First-principles data

Ti10Si7 (#162) by DFT-r2SCAN -> mean Bader charge on titanium atoms 1.19 e, mean Bader charge on silicon atoms -1.70 e
CaGaP (#62) by DFT-r2SCAN -> mean Bader charge on calcium atoms 1.44 e, mean Bader charge on gallium atoms 0.12 e, mean Bader charge on phosphorus atoms -1.56 e
CsRb3K2I6 (#12) by r²SCAN+rVV10 -> mean Bader charge on cesium atoms 0.80 e, mean Bader charge on rubidium atoms 0.82 e, mean Bader charge on potassium atoms 0.84 e, mean Bader charge on iodine atoms -0.82 e
ordered Sr2.5Ca0.5Ag (#71) by DFT-r2SCAN -> mean Bader charge on strontium atoms 1.01 e, mean Bader charge on calcium atoms -1.08 e, mean Bader charge on silver atoms -1.99 e
NdScGe (#139) by DFT-r2SCAN -> mean Bader charge on neodymium atoms 1.26 e, mean Bader charge on scandium atoms 0.98 e, mean Bader charge on germanium atoms -2.24 e
Cs(NH3)2Te (C2/c) by r²SCAN+rVV10 -> mean Bader charge on cesium atoms 0.85 e, mean Bader charge on nitrogen atoms -1.21 e, mean Bader charge on hydrogen atoms 0.38 e, mean Bader charge on tellurium atoms -0.68 e
ScFeAl (#38) by DFT-r2SCAN -> mean Bader charge on scandium atoms 1.44 e, mean Bader charge on iron atoms -1.25 e, mean Bader charge on aluminum atoms -0.19 e
Sc6Pd2S (P21/c) by DFT-r2SCAN -> mean Bader charge on scandium atoms 1.21 e, mean Bader charge on palladium atoms -2.77 e, mean Bader charge on sulfur atoms -1.76 e
Ca3Hf3MoN8 (#166) by DFT-r2SCAN -> mean Bader charge on calcium atoms 1.46 e, mean Bader charge on hafnium atoms 2.39 e, mean Bader charge on molybdenum atoms 2.32 e, mean Bader charge on nitrogen atoms -1.73 e
Ni5ZnTe (P4/mmm) by DFT-r2SCAN -> mean Bader charge on nickel atoms -0.06 e, mean Bader charge on zinc atoms 0.31 e, mean Bader charge on tellurium atoms -0.02 e
Pt2ZnAl3 (Pmc21) by DFT-r2SCAN -> mean Bader charge on platinum atoms -3.10 e, mean Bader charge on zinc atoms 0.30 e, mean Bader charge on aluminum atoms 1.97 e
Tb3Si2O6Cl5 (#12) by DFT-r2SCAN -> mean Bader charge on terbium atoms 2.23 e, mean Bader charge on silicon atoms 3.34 e, mean Bader charge on oxygen atoms -1.61 e, mean Bader charge on chlorine atoms -0.74 e
BaSr2Ca2 (P4/mbm) by DFT-r2SCAN -> mean Bader charge on barium atoms 0.72 e, mean Bader charge on strontium atoms 0.59 e, mean Bader charge on calcium atoms -0.95 e
Fr2NpO3 (#36) by r²SCAN+U -> mean Bader charge on francium atoms 0.83 e, mean Bader charge on neptunium atoms 2.32 e, mean Bader charge on oxygen atoms -1.33 e
TiMnGe (P-62m) by DFT-r2SCAN -> mean Bader charge on titanium atoms 1.28 e, mean Bader charge on manganese atoms 0.20 e, mean Bader charge on germanium atoms -1.48 e
KBaLaBr6 (#163) by r²SCAN+rVV10 -> mean Bader charge on potassium atoms 0.84 e, mean Bader charge on barium atoms 1.60 e, mean Bader charge on lanthanum atoms 2.03 e, mean Bader charge on bromine atoms -0.75 e
LaNiAuGe2 (P4/nmm) by DFT-r2SCAN -> mean Bader charge on lanthanum atoms 1.57 e, mean Bader charge on nickel atoms -0.46 e, mean Bader charge on gold atoms -0.67 e, mean Bader charge on germanium atoms -0.22 e
Gd2Co3Ge5 (#15) by DFT-r2SCAN -> mean Bader charge on gadolinium atoms 1.55 e, mean Bader charge on cobalt atoms -0.36 e, mean Bader charge on germanium atoms -0.40 e
Ba4SrO5 (I4/m) by DFT-r2SCAN -> mean Bader charge on barium atoms 1.48 e, mean Bader charge on strontium atoms 1.55 e, mean Bader charge on oxygen atoms -1.49 e
La3Ag2Au (Cmmm) by DFT-r2SCAN -> mean Bader charge on lanthanum atoms 1.37 e, mean Bader charge on silver atoms -1.22 e, mean Bader charge on gold atoms -1.68 e
Zr3Cu4Si2 (#189) by DFT-r2SCAN -> mean Bader charge on zirconium atoms 1.52 e, mean Bader charge on copper atoms -0.52 e, mean Bader charge on silicon atoms -1.23 e
fcc neptunium dihydride by DFT-r2SCAN -> mean Bader charge on neptunium atoms 1.47 e, mean Bader charge on hydrogen atoms -0.74 e
LaYSc (P3m1) by DFT-r2SCAN -> mean Bader charge on lanthanum atoms -0.13 e, mean Bader charge on yttrium atoms 0.36 e, mean Bader charge on scandium atoms -0.17 e
rhenium ditelluride (#2) by r²SCAN+rVV10 -> mean Bader charge on rhenium atoms 0.26 e, mean Bader charge on tellurium atoms -0.13 e